DFT results

Calculations on ruthenium adsorption system on bcc molybdenum (110) with one adsorbed atom per cell (112 Å² surface cell) with r2SCAN + Boltzmann transport (remark: this method missed its lab check) yield a diffuse scattering fraction 1 - p (0 for specular scattering) of 0.405, a Δρ·d per surface, thick-film limit, averaged over current directions of 4.27 μΩ cm nm, a (ρ − ρ_bulk)·d per surface of a thick film, current parallel to [001] of 5.05 μΩ cm nm, a (ρ − ρ_bulk)·d per surface of a thick film, current parallel to [1-10] of 3.49 μΩ cm nm, a σ_diff per defect of 33.6 Å² and a defect-induced increase in the resistivity-thickness product, scaled to a defect density of 1 nm⁻² of 3.54 μΩ cm nm.